Calculated properties

amorphous InGa3Zn2O8 with an amorphous HfO2 overlayer, Ga atom (bonded to 6 O at 1.89 to 2.30 Å; 2.2 Å into the amorphous InGa3Zn2O8 from the interface) in a stack
functional: HSE06 ΔSCF
remark: atoms' shifts narrowly missed their lab check; one small model of the interface
Ga 2p core-level shift with respect to the mean binding energy in the a-InGa3Zn2O8 interior: -0.26 eV

amorphous InGaZnO4 of low density (5.24 g/cm³), Ga atom (neighbours O at 1.84, 1.86 and 1.96 Å; H at 1.57 Å; nearest metal In at 2.76 Å; 1.57 Å from the defect) at interstitial H (charge -1; as H on metal; nearest metals Ga at 1.6 Å, Ga at 2.5 Å, In at 2.7 Å, Ga at 3.2 Å and Ga at 3.8 Å)
functional: r2SCAN ΔSCF
remark: not checked against measurements; a learned potential made the glass; usually not the lowest form at this charge; without the cell's charged background, about 0.2 eV higher per unit of positive charge
Ga 2p XPS binding energy shift vs. the mean over Ga atoms in the defect-free film: -0.13 eV

Ga-terminated GaAs(001) capped with Al2O3, Ga atom (bonded to 1 H at 1.58 Å, 1 O at 1.93 Å and 2 As at 2.41 to 2.44 Å; 0.8 Å into the GaAs from the interface) in a stack
functional: r2SCAN ΔSCF on HSE06 geometries
remark: atoms' shifts narrowly missed their lab check; one small model of the interface
ΔEB(Ga 2p) referenced to the average line position inside the GaAs: -0.08 eV

amorphous oxide of Ga and Zn in the atomic ratio 2:1, Ga atom (with a share of the trapped electrons; neighbours O at 1.90, 1.98, 2.01 and 2.11 Å; nearest metal Ga at 2.61 Å; 1.56 Å from the defect) at an O vacancy (charge 0; the missing O was bonded to 3 Ga; nearest metals Ga at 1.4 Å, Ga at 1.6 Å, Ga at 2.3 Å, Ga at 3.4 Å and Zn at 3.4 Å)
functional: HSE06 ΔSCF on r2SCAN geometries
remark: not checked against measurements; a learned potential made the glass
Ga 2p XPS binding energy shift vs. the mean over Ga atoms in the defect-free film: -0.32 eV

a-In–Ga–Zn–O with cation ratio In:Ga:Zn = 3:1:2, Ga atom (neighbours O at 1.82, 1.82, 1.85 and 1.88 Å; nearest metal In at 2.81 Å), melt-quench model no. 2, without defects
functional: HSE06 ΔSCF on r2SCAN geometries
remark: not checked against measurements; a learned potential made the glass
Ga 2p XPS binding energy shift vs. the mean over Ga atoms in the defect-free film: 0.13 eV

wurtzite GaN [P6_3mc], Al(Ga) center, charge 0, atom: Ga with 4 N at 1.95 Å, 3.2 Å from the defect
functional: PBEsol ΔSCF on r2SCAN geometries
remark: such values missed their lab check, which had only other elements
EB(Ga 2p) − EB(Ga 2p, perfect crystal): 0.02 eV

cubic GaAs, O(i) center, charge -2, atom: Ga with 1 O at 2.06 Å and 4 As at 2.45 to 2.70 Å, 2.1 Å from the defect
functional: HSE06 ΔSCF on r2SCAN geometries
remark: such values missed their lab check, which had only other elements; one k-point can split like atoms by about 0.3 eV
EB(Ga 2p) − EB(Ga 2p, perfect crystal): -0.78 eV

amorphous HfO2 on amorphous InGaZnO4, Ga atom (bonded to 3 O at 1.91 to 2.00 Å and 1 In at 2.96 Å; 1.6 Å from the defect's centre; 6.6 Å into the amorphous InGaZnO4 from the interface) at an O vacancy (charge 0; 6.5 Å into the amorphous InGaZnO4 from the interface) in a stack
functional: PBEsol ΔSCF on HSE06 geometries
remark: atoms' shifts narrowly missed their lab check; one small model of the interface
core-level shift (CLS) of Ga 2p from its mean binding energy inside the pristine (defect-free) amorphous InGaZnO4: -0.12 eV
Ga 2p core-level shift in the initial-state approximation, relative to the average for atoms inside the amorphous InGaZnO4 in the absence of the defect: 0.50 eV
Ga 2p binding energy shift arising from final-state effects, relative to the average line inside the amorphous InGaZnO4 in the absence of the defect: -0.62 eV

amorphous Ga2O3, Ga atom (neighbours O at 1.86, 1.92 and 1.94 Å; H at 1.54 Å; nearest metal Ga at 3.16 Å; 1.54 Å from the defect) at an O vacancy holding one H (charge +1; as H on metal; the missing O was bonded to 3 Ga; nearest metals Ga at 1.7 Å, Ga at 2.5 Å, Ga at 2.6 Å, Ga at 3.6 Å and Ga at 3.6 Å)
functional: r2SCAN ΔSCF
remark: not checked against measurements; a learned potential made the glass; includes a lasting rearrangement of the glass; without the cell's charged background, about 0.2 eV higher per unit of positive charge
Ga 2p XPS binding energy shift vs. the mean over Ga atoms in the defect-free film: 0.13 eV

amorphous In-Ga-Zn oxide (In:Ga:Zn = 3:2:1), Ga atom (with a share of the trapped electrons; neighbours O at 1.87, 1.91 and 1.93 Å; nearest metal In at 2.68 Å; 1.56 Å from the defect) at an O vacancy holding one H (charge -1; as H on metal; the missing O was bonded to 3 In and 1 Ga; nearest metals Ga at 1.6 Å, In at 1.7 Å, In at 2.3 Å, In at 2.5 Å and Ga at 3.7 Å)
functional: LAK ΔSCF on r2SCAN geometries
remark: not checked against measurements; a learned potential made the glass; it may ionize in a larger cell; metals trap two of the electrons, and in HSE06 such forms are almost never as stable as charge +1; without the cell's charged background, about 0.2 eV higher per unit of positive charge
Ga 2p XPS binding energy shift vs. the mean over Ga atoms in the defect-free film: -0.92 eV

amorphous In-Ga-Zn oxide (In:Ga:Zn = 1:3:6), Ga atom (with a share of the trapped electrons; neighbours O at 1.82, 1.90 and 1.92 Å; nearest metal Ga at 2.36 Å; 2.64 Å from the defect) at an O vacancy (charge 0; the missing O was bonded to 1 Ga and 3 Zn; nearest metals Zn at 2.1 Å, Zn at 2.1 Å, Zn at 2.5 Å, Ga at 2.6 Å and Ga at 3.1 Å)
functional: HSE06 ΔSCF on r2SCAN geometries
remark: not checked against measurements; a learned potential made the glass
Ga 2p XPS binding energy shift vs. the mean over Ga atoms in the defect-free film: -0.51 eV

a-In–Ga–Zn–O with cation ratio In:Ga:Zn = 1:3:2, Ga atom (neighbours O at 1.80, 1.84, 1.86 and 1.89 Å; nearest metal Ga at 2.84 Å), melt-quench model no. 3, without defects
functional: HSE06 ΔSCF on r2SCAN geometries
remark: not checked against measurements; a learned potential made the glass
Ga 2p XPS binding energy shift vs. the mean over Ga atoms in the defect-free film: 0.12 eV

a-In–Ga–Zn–O with cation ratio In:Ga:Zn = 4:2:3, Ga atom (with a share of the trapped electrons; neighbours O at 1.86, 1.87 and 1.90 Å; nearest metal In at 2.66 Å; 3.66 Å from the defect) at an O vacancy holding one H (charge -1; as H on metal; the missing O was bonded to 2 In and 1 Ga; nearest metals Ga at 1.7 Å, In at 2.1 Å, Zn at 2.7 Å, In at 3.4 Å and Zn at 3.5 Å)
functional: LAK ΔSCF on r2SCAN geometries
remark: not checked against measurements; a learned potential made the glass; it may ionize in a larger cell; metals trap two of the electrons, and in HSE06 such forms are almost never as stable as charge +1; includes a lasting rearrangement of the glass; without the cell's charged background, about 0.2 eV higher per unit of positive charge
Ga 2p XPS binding energy shift vs. the mean over Ga atoms in the defect-free film: -0.68 eV

a-In–Ga–Zn–O with cation ratio In:Ga:Zn = 3:1:1, Ga atom (neighbours O at 1.86, 1.87, 1.94 and 1.96 Å; H at 1.67 Å; nearest metal Ga at 3.07 Å; 1.67 Å from the defect) at interstitial H (charge -1; as H on metal; nearest metals Ga at 1.7 Å, In at 1.8 Å, Zn at 2.7 Å, In at 3.2 Å and In at 3.3 Å)
functional: LAK ΔSCF on r2SCAN geometries
remark: not checked against measurements; a learned potential made the glass; usually not the lowest form at this charge; without the cell's charged background, about 0.2 eV higher per unit of positive charge
Ga 2p XPS binding energy shift vs. the mean over Ga atoms in the defect-free film: -0.36 eV

amorphous oxide of In and Ga in the atomic ratio 1:2, metal atom (of those within 4 Å) whose 1s level changes most at interstitial H (charge +1)
functional: r2SCAN ΔSCF
remark: not checked against measurements; a learned potential made the glass; without the cell's charged background, about 0.2 eV higher per unit of positive charge; some sites include a lasting rearrangement of the glass
Ga 2p core-level shift (CLS) averaged over 7 Ga sites and referenced to the mean Ga binding energy in the defect-free film: 0.18 eV
lowest Ga 2p binding energy shift among 7 Ga sites with respect to the Ga average in the defect-free film: -0.15 eV
Ga 2p chemical shift with respect to the average Ga 2p binding energy in the defect-free film, highest of 7 sites where that atom is gallium: 0.43 eV

a-In–Ga–Zn–O with cation ratio In:Ga:Zn = 1:1:2, metal with a share of the trapped electrons at an O vacancy (charge 0)
functional: r2SCAN ΔSCF
remark: not checked against measurements; a learned potential made the glass; some sites include a lasting rearrangement of the glass
Ga 2p core-level shift (CLS) averaged over 14 Ga sites and referenced to the mean Ga binding energy in the defect-free film: -0.35 eV
lowest Ga 2p binding energy shift among 14 Ga sites with respect to the Ga average in the defect-free film: -0.78 eV
Ga 2p chemical shift with respect to the average Ga 2p binding energy in the defect-free film, highest of 14 sites where that atom is gallium: 0.11 eV
1σ spread of the Ga 2p core-level binding-energy shift over 14 sites where that atom is Ga: 0.25 eV